DFT results

* SiCO glass without hydrogen (carbon content 9 at.%, represented by Si₄₂C₁₀O₆₄), reaction Si-O + HCl → Si-Cl + H-O of one molecule with one Si-O bond, pre-reaction complex at one representative 1.66 Å Si–O bond, attacked Si coordinated by 3 O and 1 C, leaving O by 2 Si, Si–O–Si angle 129°: r2SCAN+rVV10 (remark: the glass is a bond-switching model) Bader atomic charge Q of the attacked silicon centre 3.14 e, Bader charge q(O) of the leaving atom -1.63 e, net atomic charge of the molecule's Cl from Bader analysis -0.35 e, Bader charge q(H) of the transferred atom 0.36 e
* amorphous SiCN:H with a hydrogen content of 39 at.% (simulation cell Si₃₆N₂₂C₂₈H₅₄), reaction Si-CH3 + H2 → Si-H + CH4 of one molecule with one Si-CH3 bond, at one 1.87 Å bond picked as typical, with the attacked Si bonded to 1 H and 3 C, and the leaving C to 3 H and 1 Si at angles of 105°, 113° and 114° to the bond, with the molecule beside it, before it reacts: r2SCAN+rVV10 (remark: the glass is a bond-switching model) Bader atomic charge Q of the attacked silicon centre 2.74 e, Bader charge q(C) of the leaving atom -0.74 e, Bader charge on the attacking H atom of the molecule -0.02 e, Bader charge q(H) of the transferred atom 0.01 e
* hydrogenated amorphous silicon carbonitride (SiCN:H) with 21% H (modelled as Si46N32C26H28), reaction Si-H + NH3 → Si-NH2 + H2 of one molecule with one Si-H bond, at one 1.47 Å bond picked as typical, with the attacked Si bonded to 1 H, 2 N and 1 C, and the leaving H to 1 Si, before the molecule comes: r2SCAN+rVV10 (remark: the glass is a bond-switching model) Bader atomic charge Q of the attacked silicon centre 2.86 e, Bader charge q(H) of the leaving atom -0.67 e
* methylated silica glass (SiCOH) with equal numbers of methyl groups and Si atoms (simulation cell Si₂₂C₂₂O₃₃H₆₆), reaction Si-O + NH3 → Si-NH2 + H-O of one molecule with one Si-O bond, at one 1.62 Å bond picked as typical, with the attacked Si bonded to 3 O and 1 C, and the leaving O to 2 Si at an angle of 150° to the bond, before the molecule comes: r2SCAN+rVV10 (remark: the glass is a bond-switching model) Bader atomic charge Q of the attacked silicon centre 3.16 e, Bader charge q(O) of the leaving atom -1.65 e